Simulation summary

| crystal | system | functional | remark | result |
|---|---|---|---|---|
| amorphous Al2O3 surface bearing 7.2 OH groups per nm² | reaction C2H5O* + H2 → C2H6O + H* at a full inhibitor layer of iodoethane (bound by EtI + H* → C2H5* + HI; 4.5 per nm²), 1.11 nm² cell, gas at 10 Pa | transition-state theory on optB88-vdW//r2SCAN+rVV10 | r2SCAN+rVV10 missed its lab check on layers' densities and losses; a lower path may exist; one patch of a glass that a learned potential made; the slab has a lower form | activation energy of the reaction from the adsorbed state, from the local Arrhenius slope at 250 °C 1.75 eV; log10 of the surface reaction rate constant relative to the adsorbed state, k in s⁻¹, T = 250 °C -6.8; log kb (base 10, backward reaction, s⁻¹) at 250 °C 12.6; log10 of the reaction probability per surface collision at 250 °C -19.6 |
| amorphous SiO2 with 4.1 OH per nm² | reaction O-H* + HfCp(NMe2)3 → O-Hf(C5H5)(NMe2)2* + HNMe2 (HfCp(NMe2)3 = (cyclopentadienyl)tris(dimethylamido)hafnium) at a full inhibitor layer of acetic acid (bound by AcOH + OH* → C2H3O2* + H2O; 3.4 per nm²), less one molecule per cell,, 1.45 nm² cell, gas at 10 Pa | transition-state theory on optB88-vdW//r2SCAN+rVV10 | not checked against measurements; from a constrained structure, not a true saddle; one patch of a glass that a learned potential made; the slab has a lower form; with estimated vibrations | activation energy of the reaction from the adsorbed state, from the local Arrhenius slope at 250 °C 0.56 eV; log10 of the surface reaction rate constant relative to the adsorbed state, k in s⁻¹, T = 250 °C 4.9; log kb (base 10, backward reaction, s⁻¹) at 250 °C 1.8; log10 of the reaction probability per surface collision at 250 °C -3.7 |
| β-Si3N4(0001) with 6.0 OH and 6.0 NH per nm², carrying the product of O-H* + MoO2(acac)2 → O-MoO2(acac)* + Hacac | reaction MoO2(acac)* + H2 → MoHO2* + Hacac, 1.50 nm² cell, gas at 10 Pa | transition-state theory on r2SCAN+rVV10 | not checked against measurements; the slab has a lower form | activation energy of the reaction from the adsorbed state, from the local Arrhenius slope at 250 °C 1.26 eV; log10 of the forward prefactor in s⁻¹ at 250 °C, with the adsorbed state as the initial state 9.6; log10 of the surface reaction rate constant relative to the adsorbed state, k in s⁻¹, T = 250 °C -2.5; log kb (base 10, backward reaction, s⁻¹) at 250 °C 10.9; Arrhenius activation energy for desorption of the gaseous product at 250 °C 0.81 eV; log10 of the pre-exponential factor for product desorption in s⁻¹ at 250 °C 18.2 |
| clean Ru(0001) | reaction Ru(tmm)(CO)3 → C7H5O3Ru* + H* (by C-H scission; Ru(tmm)(CO)3 = tricarbonyl(trimethylenemethane)ruthenium) at a full inhibitor layer of pyridine (bound by pyridine → pyridine*; 2.5 per nm²), 1.57 nm² cell, gas at 10 Pa | transition-state theory on r2SCAN+rVV10 | not checked against measurements; an unconfirmed saddle; the inhibitors move aside, over an unknown barrier; with estimated vibrations | activation energy of the reaction from the adsorbed state, from the local Arrhenius slope at 250 °C 1.16 eV; log10 of the forward prefactor in s⁻¹ at 250 °C, with the adsorbed state as the initial state 12.5; log10 of the surface reaction rate constant relative to the adsorbed state, k in s⁻¹, T = 250 °C 1.3; log kb (base 10, backward reaction, s⁻¹) at 250 °C 4.0; log10 of the reaction probability per surface collision at 250 °C -10.8 |
| clean W(110) | reaction HfI4 → HfI3* + I* at a full inhibitor layer of butanethiol (bound by BuSH → C4H9* + S* + ½ H2; 2.7 per nm²), 1.48 nm² cell, gas at 10 Pa | transition-state theory on r2SCAN+rVV10 | not checked against measurements; from a constrained structure, not a true saddle; the inhibitors move aside, over an unknown barrier; the top may be a constrained point on the way into the layer; with estimated vibrations | activation energy of the reaction from the adsorbed state, from the local Arrhenius slope at 250 °C 0.53 eV; log10 of the forward prefactor in s⁻¹ at 250 °C, with the adsorbed state as the initial state 12.2; log10 of the surface reaction rate constant relative to the adsorbed state, k in s⁻¹, T = 250 °C 7.2; log kb (base 10, backward reaction, s⁻¹) at 250 °C 0.0; log10 of the site-normalised forward rate (s⁻¹) at 250 °C, reverse step neglected -1.0 |
| amorphous HfO2 surface bearing 6.7 OH groups per nm² | reaction MoF6 → MoF5* + F* (with one of the surface's O pulled off it and onto the Mo in the product's settled form), 1.19 nm² cell, gas at 10 Pa | transition-state theory on HSE06-D3(BJ)//r2SCAN+rVV10 | r2SCAN+rVV10 missed its lab check on sticking probabilities; a higher saddle may lie on the way; includes a rearrangement of the surface; one patch of a glass that a learned potential made; other bonds change too | activation energy of the reaction from the adsorbed state, from the local Arrhenius slope at 250 °C 0.35 eV; log10 of the surface reaction rate constant relative to the adsorbed state, k in s⁻¹, T = 250 °C 8.9 |
| clean TiN (100) facet | reaction MoF6 → MoF5* + F* at a full inhibitor layer of aniline (bound by aniline → C6H6N* + ½ H2; 4.5 per nm²), less one molecule per cell,, 1.78 nm² cell, gas at 10 Pa | transition-state theory on r2SCAN+rVV10 | not checked against measurements; from a constrained structure, not a true saddle; the adsorbed precursor is ionized, so this holds only at about one per cell; the rate leaves out the wait in a deeper state, so may be far too fast; the top may be a constrained point on the way into the layer; with estimated vibrations | activation energy of the reaction from the adsorbed state, from the local Arrhenius slope at 400 °C 0.08 eV; log10 of the forward prefactor in s⁻¹ at 400 °C, with the adsorbed state as the initial state 12.2; log10 of the surface reaction rate constant relative to the adsorbed state, k in s⁻¹, T = 400 °C 11.6 |